Calculated properties

BaGa2S2Te2 (Cccm) was studied in DFT-PBEsol, where its calculated band gap equals 1.2 eV. hexagonal ordered W0.25Mo0.75Se2 (P-6m2, no. 187) (+0.75% uniaxial strain along [11-20]) was studied in HSE06+D3(BJ), where its calculated band gap equals 1.1 eV. tetragonal Pb3SnSeTe3 (P4/mmm, no. 123) (+3% biaxial strain in the (001) plane, other dimensions held) was studied in SCAN (remark: doubtful: the gap is so narrow that the bands may be crossed or inverted), where its calculated band gap equals 0.1 eV. Within PBEsol+D3(BJ), Ba2Cu2In (Immm) is found to have a calculated band gap of 0.0 eV. cubic Ru4ZrGe3 (Im-3m, no. 229) was studied in DFT-r2SCAN, where its calculated band gap equals 0.0 eV. Within DFT-PBEsol, rhombohedral Y3InS6 (R3, no. 146) is found to have a calculated band gap of 1.8 eV. Within DFT-HSE06, hexagonal KInO2 (P63/mmc, no. 194) (-1% biaxial strain in the (11-20) plane) is found to have a calculated band gap of 3.8 eV. Within DFT (LDA), monoclinic Ag2TiInO4 (C2/m, no. 12) (on the lattice of Ag2CrInO4) is found to have a calculated band gap of 0.0 eV. trigonal ordered ZnSe0.125Te0.875 (P3m1, no. 156) was studied in DFT-PBEsol, where its calculated band gap equals 0.7 eV. Within DFT (LDA), rhombohedral Al2GaSb3 (R3, no. 146) is found to have a calculated band gap of 0.5 eV. monoclinic Sc2InAlN4 (P2/m, no. 10) (+2.4% uniaxial strain along [100]) was studied in GW (G0W0 from r²SCAN), where its calculated band gap equals 2.6 eV. monoclinic MgPt2Co (C2/m, no. 12) was studied in PBEsol+DMFT, where its calculated band gap equals 0.0 eV. hexagonal HfMoSe2Te2 (P-6m2, no. 187) (on the lattice of TiMoSe2Te2) was studied in DFT-HSE06, where its calculated band gap equals 0.0 eV. trigonal ordered Ge0.125Si0.875 (P3m1, no. 156) (-0.5% biaxial strain in the (10-10) plane) was studied in DFT (LDA) (remark: doubtful: the gap is so narrow that the bands may be crossed or inverted), where its calculated band gap equals 0.1 eV. magnesite (magnesium carbonate) (R-3c, no. 167) (+0.75% biaxial strain in the (0001) plane) was studied in HSE06@PBE, where its calculated band gap equals 7.2 eV. Within DFT (LDA), tetragonal CZTS (I-42m, no. 121) is found to have a calculated band gap of 0.0 eV.